Computed values

| formula | space group | case | theory | remark | net spin magnetization integrated over the cell [μB] | largest on-site spin moment [μB] |
|---|---|---|---|---|---|---|
| beta-SnTe | - | neutral tin vacancy (VSn), 32-atom cell | DFT (PBE) | doubtful | 0.497 | 0.065 |
| PtSSe | P3m1, no. 156 | substitutional aluminum on the platinum site (AlPt) (next to 6 Se), 1 in 8 | DFT-LDA | doubtful | 0.000 | 0.000 |
| rhombohedral LiNbO₃ | R3c, no. 161 | neutral lithium-on-niobium antisite defect (LiNb), 40-atom cell | DFT (PBE) | - | 4 | 0.755 |
| Mg₂ZnO₃ | P-3m1, no. 164 | substitutional nitrogen on the oxygen site (NO) (next to 3 Mg and 3 Zn), under +3% of biaxial strain in the (0001) plane ({111} on the underlying cubic axes), 1 in 12 | DFT-LDA | - | 1 | 0.527 |
| Sc2ZnGeO6 | R3 | F substituting for O (4-fold site), 16.7% F | DFT (PBE) | doubtful | 0.450 | 0.067 |
| W₄S₃Se₄Te | P3m1, no. 156 | substitutional bismuth on the selenium site (BiSe) (site 3 of 4), 1 in 12 | r2SCAN+rVV10 | - | 0.990 | 0.238 |
| InAl₄P₃As₂ | R3m, no. 160 | neutral aluminum vacancy (VAl) (site 1 of 4), 40-atom cell | DFT (PBEsol) | doubtful: the moment doesn't fit the electron count, so bands are partly filled on this k-mesh | 1.221 | 0.103 |
| willemite-II Si₃N₄ | - | substitutional indium on the silicon site (InSi), 1 in 12 | DFT (PBEsol) | - | 0.994 | 0.075 |
| tausonite (SrTiO₃) | - | substitutional lanthanum on the strontium site (LaSr), 25% La | r2SCAN meta-GGA | doubtful: the moment doesn't fit the electron count, so bands are partly filled on this k-mesh | 0.604 | 0.141 |
| calcite-type InBO₃ | - | neutral indium vacancy (VIn), 40-atom cell | DFT-LDA | - | 3 | 0.181 |
| Ga₂AlPAs₂ | P3m1, no. 156 | substitutional silicon on the gallium site (SiGa) (next to 4 As), 25% Si | B3LYP | doubtful | 0.375 | 0.087 |
| Li₃Cl₂Br | P3m1, no. 156 | substitutional selenium on the bromine site (SeBr) (site 1 of 2), 25% Se | DFT (PBE) | doubtful: the moment doesn't fit the electron count, so bands are partly filled on this k-mesh | 0.556 | 0.233 |